Simulation summary

## SnGeSi2O8 [#71], +1% [100] uniaxial strain
r²SCAN results
unit-cell parameter a: 5.794 angstrom
cell length b: 6.109 angstrom
lattice parameter c: 6.285 angstrom
density: 5.606 g/cm^3
mean NN distance: 1.822 angstrom
shortest Ge–neighbor distance in the first coordination shell: 1.869 angstrom

## Cu2ClBr [#38]
GGA-PBEsol results
remark: doubtful
DOS within ~0.2 eV of EF: 0.022 states/eV per atom